Simulation summary

| Compound | Method | Remark | per-path rate constant for hopping in the lowest-barrier direction at 25 °C [s⁻¹] | per-path rate constant for hopping in the lowest-barrier direction at 100 °C [s⁻¹] | per-path rate constant for hopping in the lowest-barrier direction at 250 °C [s⁻¹] | per-path rate constant for hopping in the lowest-barrier direction at 400 °C [s⁻¹] |
|---|---|---|---|---|---|---|
| P_1 on clean InP(110) | transition-state theory on HSE06//r2SCAN+rVV10 with r2SCAN+rVV10's prefactor | the same calculation in r2SCAN+rVV10 missed its lab check on barriers | 2.9 | 930 | 670000 | 2.6e+07 |